* a-In-Zn-O (cation ratio In:Zn = 1:2), O atom (bonded to 1 In and 3 Zn; 2.25 Å from the defect) at interstitial H (charge +1; as a hydroxyl; nearest metals Zn at 2.5 Å, Zn at 2.6 Å, Zn at 2.6 Å, Zn at 2.7 Å and Zn at 2.9 Å): LAK on r2SCAN geometries (remark: such values missed their lab check; a learned potential made the glass; the sign means little, as η is near 1) quadrupole coupling C_Q of ¹⁷O -2.09 MHz
* a-Ga-Zn-O (cation ratio Ga:Zn = 2:1), O atom (bonded to 2 Ga and 1 Zn; 3.61 Å from the defect) at an O vacancy with one H 2.3 Å away (charge -1; as H on metal; the missing O was bonded to 2 Ga and 1 Zn; the metals nearest to the vacant site are Zn at 1.2 Å, Ga at 1.7 Å, Ga at 2.5 Å, Ga at 3.0 Å and Ga at 3.1 Å): LAK on r2SCAN geometries (remark: such values missed their lab check; a learned potential made the glass; metals trap two of the electrons) quadrupole coupling C_Q of ¹⁷O 4.75 MHz
* perovskite-phase LaLuO3, (110)-oriented film under +2% biaxial strain, Pnma phase, pseudocubic axes with a ≤ b: LDA (remark: the same calculation in PBEsol on the r2SCAN+rVV10 structure missed its lab check) optical permittivity along a 4.71, optical permittivity along b 4.71, optical permittivity along c 4.51
* a-Ga-Zn-O (cation ratio Ga:Zn = 1:1), O atom (bonded to 1 Ga and 2 Zn at 1.81 to 2.05 Å), undefected host, quenched structure no. 3: LAK on r2SCAN geometries (remark: such values missed their lab check; a learned potential made the glass) quadrupole coupling C_Q of ¹⁷O 3.39 MHz
* pristine (111) facet of Ni, ordered monolayer of C6H6O (R-OH → RO* + ½ H2, R = phenyl), 3.85 molecules per square nanometre, with 2 in the computational cell: rev-vdW-DF2 (remark: not checked against measurements; uncertain by about 0.2 μB; a ring has leant over, and binds through its carbons) change in the ferromagnetic slab's spin moment on coating -0.6 μB per molecule
* hydroxylated α-cristobalite SiO2(101) (4.9 OH/nm², single silanols), etch step (*CH2)Si(CH3)3 + HCl(g) → *CH3 + SiCl(CH3)3(g) (HCl breaking the last Si-C back bond), 1.63 nm² supercell: RPBE//r2SCAN+rVV10 (remark: r2SCAN+rVV10 missed its lab check on barriers) activation barrier (from the adsorbed state) 1.15 eV, transition-state energy (relative to the separated reactants) 1.14 eV, reverse barrier (from the adsorbed products) 2.34 eV, overall barrier (largest rise from any state to a later one, desorption included) 1.15 eV
* adsorbate-free monoclinic ZrO2(-111) surface, ordered monolayer of the carboxylic acid C12H22O2 (R-COOH → RCOO* + H*, R = undec-10-enyl, H* on a surface anion), 2.25 molecules per square nanometre, with 1 in the computational cell: rev-vdW-DF2 (remark: this kind of calculation missed its lab check; such tilts were far too large) tilt of the tails from the surface normal 69 degrees
* one Sr atom on free-standing monolayer 1H-TaS2 with one Ta vacancy, at the transition state for passing through: rev-vdW-DF2 distance from the sheet's mid-plane 1.73 Å, Hirshfeld moment of Sr 0.00 μB, net spin moment 0.0 μB
* zinc-blende gallium arsenide (No. 216), Ga_As-As_Ga, charge +1, spin 1/2, about Cs symmetry, nucleus: Ga with 3 Ga at 2.39 to 2.49 Å and 1 As at 2.52 Å, part of the defect and with the most spin: HSE06 (remark: probably depends on the cell's size; sensitive to the k-mesh; the isotropic part lacks core polarization) isotropic ⁶⁹Ga hyperfine coupling a -95.7 MHz, axial ⁶⁹Ga hyperfine coupling b (A∥ = a + 2b) 79.3 MHz
* bond cleavage in adsorbed CHOH yielding HCO* + H* on the Mo/Si termination of tetragonal MoSi2(110): harmonic transition-state theory on optB88-vdW//rev-vdW-DF2 (remark: the same calculation in rev-vdW-DF2 missed its lab check on barriers) log10 of the forward rate constant in s⁻¹ (200 °C) 9.7, log10 of the forward rate constant in s⁻¹ (300 °C) 10.2, log10 of the forward rate constant in s⁻¹ (400 °C) 10.7, log10 of the backward rate constant in s⁻¹ (300 °C, per site at unit coverages) 0.0
* dissociation of adsorbed Si3H8 into SiH3SiHSiH3* and H* on Si-terminated TaSi2(10-12) bearing 7.9 CH3 per nm², 1.53 nm² surface supercell: harmonic transition-state theory on rev-vdW-DF2 (remark: this method missed its lab check on clean surfaces' barriers; the surface itself rearranges; the layer rearranges into a lower form than its reference; an adsorbed state may be short-lived; it may split as it lands; the layer has a lower arrangement that the search missed; the saddle has no imaginary mode on a rigid slab; counts from the reactant's rearranged layer; the top may be too high, as its layer is in a higher form than the reactant's; the saddle is mainly another motion than the bond's breaking; further bonds break past the saddle) log10 of the forward rate constant in s⁻¹ (200 °C) -7.6, log10 of the forward rate constant in s⁻¹ (300 °C) -4.7, log10 of the forward rate constant in s⁻¹ (400 °C) -2.6
* HfZrO4 (Pc), S on O's site, polar orthorhombic phase, Hf and Zr in alternate (001) planes, charge -1, spin 1/2, on the O site with 1 Hf and 2 Zr at a mean 2.11 Å, about C1 symmetry, nucleus: Hf with 7 O at 2.06 to 2.24 Å, 3.29 Å from the atom with the most spin: DD-PBE0 on HSE06 geometries net spin on the atom (in its Voronoi cell) 0.024 electrons